Calculated properties

Sr2Ca2Pd15 in R-3m; r2SCAN; E_f: -0.4 eV/atom
WMnFe4 in F-43m; r2SCAN; E_f: 0.1 eV/atom
Mn3Ir in Pmmn; r2SCAN; E_f: -0.3 eV/atom
C12H16O3S in P2_1; r²SCAN+rVV10; E_f: -0.2 eV/atom
cubic CsSnI3 in Pm-3m; r²SCAN+rVV10; E_f: -1.0 eV/atom
SrPdAu11 in C2/m; r2SCAN; E_f: -0.2 eV/atom
Ra3Bi2FeO9 in P-3m1; r²SCAN+U; E_f: -2.1 eV/atom
C7H7ClN2S in P-1; r²SCAN+rVV10; E_f: -0.1 eV/atom